According to MACE-MPA-0 (machine-learned potential), ScCoBC (space group Pm) (Pm order with 100% unlike pairs) has an atomic volume of 11 Å^3/atom. At the PET-OMat-S (machine-learned potential) level, Ba4PbBr10 (space group I4/m, #87) shows a C44 of 5.70 GPa, a Hill-averaged Poisson ratio of 0.344, a longitudinal sound velocity vl (polycrystalline) of 2.860 km/s, a polycrystalline transverse sound velocity of 1.394 km/s and a Debye temperature derived from elastic moduli of 138.2 K. At the DFT-r2SCAN level, orthorhombic MgSiN2 (+1.6% uniaxial strain parallel to [001]) shows an atomic volume of 11 Å^3/atom. At the SevenNet-l3i5 (machine-learned potential) level, Sc2SiS (space group R-3m, #166) shows a G_Hill of 39.26 GPa, an aggregate Young's modulus Y (VRH) of 103.2 GPa, a C11 of 135.6 GPa, a C12 of 57.88 GPa, a C13 of 77.48 GPa and a C33 of 137.0 GPa. As measured, unstrained URhAl (ZrNiAl type, P-62m) has an ordered moment of 0.94 μB (for U, polarized neutron diffraction). According to DFT-PBEsol, URhAl (space group P-62m, #189) (+0.75% uniaxial strain parallel to [0001]) has a DOS near EF (about ±0.2 eV) of 1.677 states/eV per atom, a spin polarization around the Fermi energy of 49.98 %, a maximum spin magnetic moment on a single atom of 1.567 Bohr magnetons, a strain energy Es of 0.344 meV/atom and a uniaxial stress (+ tensile, − compressive) of 0.883 GPa. At the DFT-r2SCAN level, Sn2TiGe3Se12 (space group P1, #1) (lattice parameters set to Sn2SiGe3Se12 values) shows a mean nearest-neighbour distance of 2.386 Å and an average distance from the Ti site to its 4 nearest neighbors of 2.404 Å. According to BEEF-vdW, BiSF (space group Pnma, #62) has an atomic volume of 21 Å^3/atom. At the r2SCAN+D4 level, C8H9IN2O3 (space group P-1, #2) shows an atomic volume of 11 Å^3/atom. According to SOGGA, MgCdSe2 (space group Amm2, #38) has an energy at which optical absorption first reaches 10 per micrometre of 2.839 eV, an optical reflectivity at a wavelength of 589 nm of 21.73 %, a refractive index at a wavelength of 589 nm of 2.729, an imaginary part of the refractive index at 589 nm of 0.205, a refractive index at a wavelength of 193 nm of 2.364 and an imaginary part of the refractive index at 193 nm of 2.014. At the DFT (LDA) level, C16H22Br6F2N2Si (space group P-1, #2) shows a B0 of 14 GPa. According to DFT-r2SCAN, C18H16S2 (space group P21/c, #14) (remark: doubtful: it includes the strain energy of another functional's geometry) has a heat of formation of -0.1 eV atom⁻¹. According to MACE-MPA-0 (machine-learned potential), Ti3Cr2C2N3 (space group R3m, #160) (remark: without LO-TO splitting) has a highest-frequency Γ mode without LO–TO splitting of 647 cm⁻¹. At the r2SCAN+rVV10 level, Nb4WCr3N4 (space group Amm2, #38) (+1% uniaxial strain parallel to [100]) shows a DOS near EF (about ±0.4 eV) of 0.353 states/eV per atom. According to DFT-PBEsol, RhCoInAl (space group F-43m) has a calculated energy band gap of 0.0 eV. At the HSE06@PBE level, LuF3 (space group Pm-3m, #221) (+1.2% uniaxial strain parallel to [001]) shows a calculated energy band gap of 9.2 eV. According to r2SCAN-L, YCo2B2 (space group I4/mmm) has a DOS near EF (about ±0.2 eV) of 0.326 states/eV per atom. At the DFT (LDA) level, CSe2 (space group P42/mnm, #136) (under an applied pressure of 3 GPa) shows a calculated smallest valence-to-conduction band gap at the same k-point of 1.390 eV. According to DFT-r2SCAN, Mn2Pd3Al (space group P4mm, #99) (↑↓↑↓ spin stacking of (110) planes) (remark: doubtful: it includes the strain energy of another functional's geometry) has an energy difference ΔE with respect to the ferromagnetically initialised state of 60.96 meV per Mn atom. At the DFT-r2SCAN level, HfMo2TiO8 (space group P2/m, #10) shows an optical reflectivity at a wavelength of 589 nm of 8.753 %, a refractive index at a wavelength of 589 nm of 1.778, an imaginary part of the refractive index at 589 nm of 0.279, a refractive index at a wavelength of 193 nm of 1.953 and an imaginary part of the refractive index at 193 nm of 0.739. At the WC level, PdAuAl2 (space group C2/m, #12) (remark: doubtful: it includes the strain energy of another functional's geometry) shows an energy per atom referenced to the P-3m1 structure of -88.60 meV/atom. According to DFT-r2SCAN, BiTlSeTe (space group P-6m2) has a Debye temperature derived from elastic moduli of 154.1 K. At the DFT-HSE06 level, LuPtC2 (space group P4/nmm, #129) shows a heat of formation of -0.1 eV atom⁻¹. At the r2SCAN0 level, NaSnSb (space group P63mc, #186) shows a calculated energy band gap of 0.9 eV. At the DFT-PBEsol level, Ba2RuNbO6 (space group P4/mmm, #123) (ordering with P4/mmm symmetry, 67% of pairs unlike) (remark: doubtful) shows a ΔE vs. Fm-3m order of 15.67 meV/atom. At the SevenNet-0 (machine-learned potential) level, Mo5Ru (space group P4/mmm, #123) shows an atomic volume of 16 Å^3/atom. According to DFT-r2SCAN, In3Al2As2Sb3 (space group Cm, #8) has an atomic volume of 30 Å^3/atom. At the DFT-PBEsol level, Zr4FeAl2O (space group P-3m1, #164) (lattice parameters set to Ti4FeAl2O values) shows a mean nearest-neighbour distance of 2.408 Å and an average distance from the Zr site to its 3 nearest neighbors of 2.306 Å. At the DFT-r2SCAN level, Cd2Al2Se3Te2 (space group P-3m1, #164) shows a calculated energy band gap of 1.4 eV. According to DFT-PBEsol, ScBiO4 (space group Cmmm, #65) ((010) biaxial strain, ε = +0.5%) has an energy at which optical absorption first reaches 10 per micrometre of 2.072 eV, an optical reflectivity at a wavelength of 589 nm of 21.53 %, a refractive index at a wavelength of 589 nm of 2.629, an imaginary part of the refractive index at 589 nm of 0.482, a refractive index at a wavelength of 193 nm of 2.091 and an imaginary part of the refractive index at 193 nm of 1.523. According to DFT (LDA), ZnNbVO6 (space group Cm, #8) has a calculated energy band gap of 2.5 eV. At the TPSS level, Hf2Zr3N4 (space group P-3m1) shows an atomic volume of 13 Å^3/atom. At the r2SCAN+SOC level, Ir3CuAl4 (space group I4/mmm, #139) (ordering with I4/mmm symmetry, 42% of pairs unlike) (remark: doubtful: it includes the strain energy of another functional's geometry) shows a heat of formation of -0.8 eV atom⁻¹.